Relaxed structures from a DFT study of atomic Mo adsorbed on Si-terminated Mo3Si(110) precovered with 17.7 Si per nm²

They can include metastable forms and reference structures, such as a clean host or a free molecule. Learned potentials proposed many of the starting structures, and made any amorphous part.

A slab (Mo49Si48), relaxed in rev-vdW-DF2 with the first 32 atoms held:
97
Lattice="11.9807 0 0 -3.9936 11.2955 0 0 0 22.5" pbc="T T F"
Si 5.99 0 6
Si 9.984 1.412 6
Si 1.997 2.824 6
Si 5.99 4.236 6
Si -1.997 5.648 6
Si 1.997 7.06 6
Si 5.99 8.472 6
Si -1.997 9.884 6
Mo 0.499 0.706 6.865
Mo 3.494 0.706 6.865
Mo -0.499 3.53 6.865
Mo 8.486 3.53 6.865
Mo 4.493 6.354 6.865
Mo 7.488 6.354 6.865
Mo 0.499 9.178 6.865
Mo 3.494 9.178 6.865
Mo 7.987 0.706 7.729
Mo 5.99 2.118 7.729
Mo 3.994 3.53 7.729
Mo 1.997 4.942 7.729
Mo 0 6.354 7.729
Mo -1.997 7.766 7.729
Mo 7.987 9.178 7.729
Mo 5.99 10.589 7.729
Mo 1.498 2.118 8.594
Mo 10.483 2.118 8.594
Mo 6.489 4.942 8.594
Mo 9.485 4.942 8.594
Mo 2.496 7.766 8.594
Mo 5.491 7.766 8.594
Mo -1.498 10.589 8.594
Mo 1.498 10.589 8.594
Si 0.004 8.483 9.427
Si 3.995 9.864 9.43
Si 0.013 0.012 9.463
Si 3.971 1.401 9.465
Si 7.995 2.846 9.463
Si -0.003 4.233 9.454
Si 4.014 5.658 9.461
Si 7.972 7.039 9.467
Mo 9.465 0.674 10.283
Mo 6.523 0.764 10.306
Mo 5.46 3.463 10.309
Mo 2.535 3.58 10.313
Mo 1.471 6.285 10.295
Mo -1.474 6.398 10.292
Mo -2.546 9.14 10.308
Mo 6.53 9.217 10.306
Mo 0.024 2.148 11.142
Mo 2.006 9.199 11.102
Mo 1.979 0.681 11.226
Mo 10.018 3.537 11.192
Mo 7.996 4.915 11.204
Mo 6.005 6.336 11.22
Mo 4.005 7.748 11.189
Mo 0.002 10.594 11.154
Mo -0.466 7.875 12.04
Mo 8.412 7.658 12.142
Mo 4.469 10.491 12.066
Mo 4.436 2.002 12.214
Mo 7.573 2.144 12.237
Mo 3.572 5.019 12.194
Mo 7.521 10.728 12.215
Mo 0.464 4.912 12.284
Si 1.91 7.073 12.611
Si 9.96 1.366 12.694
Si 2.044 2.897 12.715
Si 5.938 4.115 12.742
Si -1.925 5.723 12.715
Si 6.098 8.55 12.726
Si -2.098 9.739 12.737
Si 2.108 11.293 12.726
Si 3.32 8.874 13.498
Si 0.603 9.562 13.493
Si 3.176 0.402 13.617
Si 4.844 6.599 13.648
Si 0.404 1.321 13.669
Si 8.625 3.858 13.724
Si 7.307 5.94 13.694
Si -0.981 3.401 13.765
Si 8.173 0.677 14.305
Si 5.944 2.077 14.409
Si 3.923 3.535 14.376
Si 2.275 5.41 14.353
Si -1.71 7.404 14.376
Si 5.919 10.417 14.368
Si -3.556 10.217 14.648
Mo 0.765 7.358 14.743
Si 8.062 7.84 15.019
Si 1.708 2.829 15.22
Si 2.106 11.015 15.214
Si 0.134 4.855 15.309
Si 6.053 4.354 15.35
Si 5.425 8.206 15.392
Si 2.102 0.339 15.744
Si 2.839 8.625 15.809
Si 0.091 9.745 15.864

A slab (Mo49Si48), relaxed in rev-vdW-DF2 with the first 32 atoms held:
97
Lattice="11.9807 0 0 -3.9936 11.2955 0 0 0 22.5" pbc="T T F"
Si 5.99 0 6
Si 9.984 1.412 6
Si 1.997 2.824 6
Si 5.99 4.236 6
Si -1.997 5.648 6
Si 1.997 7.06 6
Si 5.99 8.472 6
Si -1.997 9.884 6
Mo 0.499 0.706 6.865
Mo 3.494 0.706 6.865
Mo -0.499 3.53 6.865
Mo 8.486 3.53 6.865
Mo 4.493 6.354 6.865
Mo 7.488 6.354 6.865
Mo 0.499 9.178 6.865
Mo 3.494 9.178 6.865
Mo 7.987 0.706 7.729
Mo 5.99 2.118 7.729
Mo 3.994 3.53 7.729
Mo 1.997 4.942 7.729
Mo 0 6.354 7.729
Mo -1.997 7.766 7.729
Mo 7.987 9.178 7.729
Mo 5.99 10.589 7.729
Mo 1.498 2.118 8.594
Mo 10.483 2.118 8.594
Mo 6.489 4.942 8.594
Mo 9.485 4.942 8.594
Mo 2.496 7.766 8.594
Mo 5.491 7.766 8.594
Mo -1.498 10.589 8.594
Mo 1.498 10.589 8.594
Si 8 2.836 9.45
Si -0.001 4.234 9.447
Si 7.971 7.036 9.446
Si 3.99 9.863 9.448
Si 0.006 0.013 9.476
Si 3.97 1.393 9.479
Si 4.008 5.656 9.456
Si 0.004 8.491 9.461
Mo 9.468 0.659 10.296
Mo 6.523 0.75 10.28
Mo 5.455 3.467 10.291
Mo 2.537 3.582 10.305
Mo 1.463 6.306 10.297
Mo -1.459 6.412 10.293
Mo -2.535 9.155 10.293
Mo 6.522 9.216 10.311
Mo 1.974 0.708 11.233
Mo 0.011 2.149 11.16
Mo 10.011 3.545 11.16
Mo 7.982 4.901 11.169
Mo 5.982 6.331 11.202
Mo 3.986 7.741 11.181
Mo 1.987 9.165 11.161
Mo -0.015 10.592 11.216
Mo 8.394 7.643 12.039
Mo 4.448 10.445 12.106
Mo 4.467 2.067 12.193
Mo 7.598 2.145 12.183
Mo 0.484 4.88 12.182
Mo 3.55 5.04 12.171
Mo -0.495 7.848 12.169
Mo 7.532 10.692 12.233
Si 6.095 0.092 12.68
Si 9.936 1.299 12.731
Si 2.054 2.943 12.731
Si 5.916 4.129 12.716
Si -1.905 5.733 12.661
Si 1.854 7.037 12.691
Si 6.126 8.531 12.757
Si -2.133 9.68 12.756
Si 3.192 0.42 13.511
Si 0.774 9.571 13.471
Si 0.501 1.233 13.635
Si -0.934 3.26 13.603
Si 7.327 5.911 13.58
Si 4.806 6.653 13.634
Si 3.319 8.827 13.561
Si 8.69 3.833 13.659
Si 8.045 0.488 14.331
Si 6.227 2.259 14.375
Si 2.137 5.426 14.449
Si 5.986 10.389 14.424
Si 3.955 3.865 14.456
Si 8.231 7.847 14.698
Si -1.634 6.65 14.818
Si -3.435 10.264 14.756
Si 1.778 2.595 15.236
Si 0.076 4.628 15.211
Si -0.113 8.363 15.23
Si 1.878 11.091 15.236
Mo 4.08 1.56 15.41
Si 6.148 4.513 15.369
Si 2.29 7.703 15.434
Si 5.847 8.06 15.37
Si -1.161 10.634 15.686

A slab (Mo49Si48), relaxed in rev-vdW-DF2 with the first 32 atoms held:
97
Lattice="11.9807 0 0 -3.9936 11.2955 0 0 0 22.5" pbc="T T F"
Si 5.99 0 6
Si 9.984 1.412 6
Si 1.997 2.824 6
Si 5.99 4.236 6
Si -1.997 5.648 6
Si 1.997 7.06 6
Si 5.99 8.472 6
Si -1.997 9.884 6
Mo 0.499 0.706 6.865
Mo 3.494 0.706 6.865
Mo -0.499 3.53 6.865
Mo 8.486 3.53 6.865
Mo 4.493 6.354 6.865
Mo 7.488 6.354 6.865
Mo 0.499 9.178 6.865
Mo 3.494 9.178 6.865
Mo 7.987 0.706 7.729
Mo 5.99 2.118 7.729
Mo 3.994 3.53 7.729
Mo 1.997 4.942 7.729
Mo 0 6.354 7.729
Mo -1.997 7.766 7.729
Mo 7.987 9.178 7.729
Mo 5.99 10.589 7.729
Mo 1.498 2.118 8.594
Mo 10.483 2.118 8.594
Mo 6.489 4.942 8.594
Mo 9.485 4.942 8.594
Mo 2.496 7.766 8.594
Mo 5.491 7.766 8.594
Mo -1.498 10.589 8.594
Mo 1.498 10.589 8.594
Si 7.981 2.821 9.447
Si -0.008 4.231 9.425
Si -0.004 8.485 9.447
Si 0.014 0 9.467
Si 3.982 1.384 9.474
Si 4.013 5.665 9.473
Si 7.975 7.06 9.454
Si 3.979 9.85 9.462
Mo 6.512 0.748 10.32
Mo 9.439 0.66 10.285
Mo 5.475 3.481 10.299
Mo 2.537 3.563 10.284
Mo 1.487 6.315 10.283
Mo -1.504 6.412 10.308
Mo -2.568 9.126 10.333
Mo 6.534 9.224 10.32
Mo -0.015 2.117 11.142
Mo 9.969 3.537 11.104
Mo 7.984 4.935 11.104
Mo 1.972 0.705 11.218
Mo 6.033 6.346 11.167
Mo 3.999 7.724 11.242
Mo 1.982 9.134 11.165
Mo -0.006 10.565 11.213
Mo 0.412 4.832 12.019
Mo -0.441 7.757 12.124
Mo 4.405 10.504 12.091
Mo 4.424 2.06 12.163
Mo 3.568 5.019 12.178
Mo 7.526 2.172 12.268
Mo 8.433 7.708 12.292
Mo 7.505 10.72 12.309
Si 9.908 1.352 12.69
Si 2.024 2.989 12.709
Si 5.922 4.182 12.722
Si -1.95 5.715 12.747
Si 6.049 8.598 12.735
Si -1.947 9.701 12.715
Si 6.003 0.059 12.771
Si 1.846 6.86 12.775
Si 3.266 0.444 13.538
Si 3.204 8.914 13.532
Si 0.698 1.141 13.632
Si -0.704 3.218 13.555
Si 8.949 3.656 13.551
Si 4.783 6.696 13.623
Si 0.755 9.417 13.551
Si 7.07 6.132 13.674
Si 7.972 0.591 14.343
Si 5.888 10.565 14.346
Si 3.69 3.438 14.445
Si 5.72 2.09 14.473
Si 8.48 9.765 14.483
Si 0.578 4.928 14.692
Si 2.857 5.747 14.727
Si -0.877 6.892 14.675
Mo 8.979 5.622 15.015
Si 6.99 4.046 15.05
Si 5.722 8.35 15.259
Si 1.481 2.656 15.387
Si -1.456 10.582 15.445
Si 1.917 11.15 15.363
Si 8.009 7.751 15.589
Si 3.369 7.943 15.722
Si 0.205 8.794 15.751

A slab (Mo48Si48), relaxed in rev-vdW-DF2 with the first 32 atoms held:
96
Lattice="11.9807 0 0 -3.9936 11.2955 0 0 0 22.5" pbc="T T F"
Si 5.99 0 6
Si 9.984 1.412 6
Si 1.997 2.824 6
Si 5.99 4.236 6
Si -1.997 5.648 6
Si 1.997 7.06 6
Si 5.99 8.472 6
Si -1.997 9.884 6
Mo 0.499 0.706 6.865
Mo 3.494 0.706 6.865
Mo -0.499 3.53 6.865
Mo 8.486 3.53 6.865
Mo 4.493 6.354 6.865
Mo 7.488 6.354 6.865
Mo 0.499 9.178 6.865
Mo 3.494 9.178 6.865
Mo 7.987 0.706 7.729
Mo 5.99 2.118 7.729
Mo 3.994 3.53 7.729
Mo 1.997 4.942 7.729
Mo 0 6.354 7.729
Mo -1.997 7.766 7.729
Mo 7.987 9.178 7.729
Mo 5.99 10.589 7.729
Mo 1.498 2.118 8.594
Mo 10.483 2.118 8.594
Mo 6.489 4.942 8.594
Mo 9.485 4.942 8.594
Mo 2.496 7.766 8.594
Mo 5.491 7.766 8.594
Mo -1.498 10.589 8.594
Mo 1.498 10.589 8.594
Si 7.981 7.038 9.441
Si 0.006 0.006 9.461
Si 3.973 1.391 9.47
Si 7.999 2.841 9.456
Si -0.003 4.235 9.454
Si 4.005 5.657 9.453
Si 0.003 8.49 9.467
Si 3.982 9.865 9.452
Mo 6.526 0.749 10.281
Mo 9.453 0.659 10.293
Mo 5.463 3.464 10.286
Mo 2.533 3.585 10.293
Mo 1.464 6.32 10.301
Mo -1.461 6.41 10.302
Mo -2.524 9.151 10.309
Mo 6.519 9.207 10.302
Mo 1.979 0.695 11.21
Mo 0.018 2.134 11.152
Mo 10.007 3.534 11.171
Mo 7.991 4.917 11.188
Mo 5.996 6.337 11.192
Mo 3.996 7.745 11.179
Mo 1.988 9.158 11.18
Mo -0.02 10.585 11.206
Mo 8.398 7.652 12.05
Mo 3.56 5.049 12.142
Mo 4.451 10.442 12.114
Mo 4.416 2.054 12.169
Mo 7.594 2.135 12.201
Mo 0.48 4.876 12.17
Mo -0.503 7.856 12.191
Mo 7.519 10.696 12.154
Si 6.082 0.106 12.688
Si 9.967 1.306 12.703
Si 2.038 2.929 12.722
Si 5.931 4.113 12.711
Si -1.894 5.719 12.679
Si 1.861 7.047 12.729
Si 6.094 8.521 12.746
Si -2.156 9.726 12.804
Si 0.654 9.657 13.503
Si 3.16 0.474 13.64
Si -0.878 3.221 13.626
Si 7.31 5.894 13.614
Si 4.834 6.596 13.647
Si 3.165 8.968 13.627
Si 0.597 1.199 13.675
Si 8.686 3.807 13.692
Si 8.193 0.638 14.339
Si 5.974 2.097 14.346
Si 3.922 3.558 14.349
Si 2.143 5.243 14.31
Si 6.001 10.4 14.357
Si 8.156 7.894 14.664
Si -1.722 6.775 14.77
Si -3.52 10.371 14.787
Si 0.05 4.702 15.174
Si 0.09 8.148 15.173
Si 2.044 11.082 15.181
Si 1.803 2.687 15.315
Si 6.045 4.367 15.318
Si 2.423 7.427 15.358
Si 5.81 8.111 15.361
Si -0.324 10.59 15.735
